Mg3Zn2CdO6 (Pm), -2.4% uniaxial strain along [010], other dimensions held by HSE06@PBE => calculated energy gap 2.79 eV
MgHo2Co2 (Cmmm) by DFT-PBE => lattice constant a 3.849 Å, cell parameter along the b axis 13.87 Å, unit cell dimension c 3.910 Å
ordered Cs₀.₅K₀.₅SnCl₃ (P4/mmm), at the lattice parameters of CsRbSn₂Cl₆ by DFT-PBEsol => calculated energy gap 0.55 eV
TlBiOSe (C2/m) by DFT-PBE => V/N 24.4 A^3/atom
InAs (indium(III) arsenide), under biaxial strain of +2.4% in the (111) plane by DFT-PBE => E_strain 9.764 meV/atom, mean in-plane normal stress in the tension-positive convention 2.328 GPa
Sn₂ZnO₃, isolated sheet by r2SCAN+rVV10 => electron affinity χ 2.91 eV
In₄P₂AsN (R3m) by GFN1-xTB (tight binding) (remark: without LO-TO splitting) => highest phonon wavenumber at q = 0 (without LO–TO splitting) 403 cm^-1
BaTiO₃ (barium titanium oxide) (Amm2) by GW (G0W0@PBE) => calculated lowest direct band-gap energy E_dir 4.356 eV; vs measured: BaTiO3 (P4mm): smallest direct gap = 3.05 eV (298 K, optical absorption)
InGaS2, sheet, on the lattice of InGaSe2 by hybrid DFT (HSE06) => calculated lowest direct band-gap energy E_dir 2.280 eV
ordered Ba₀.₅Ca₀.₅ZrO₃ (P4/mmm) by SCAN => calculated energy gap 3.72 eV
AlGa₂In₃N₆ (Cm) by PET-MAD-S 1.6 (machine-learned potential) => lowest zone-center optical phonon frequency (negative if imaginary) 92.95 cm^-1
AuFeV₂ (P4/mmm) by DFT-PBEsol => lattice constant a 3.129 Å, unit cell dimension c 5.466 Å, calculated density 11.01 g/cm^3, mean nearest-neighbour distance 2.442 Å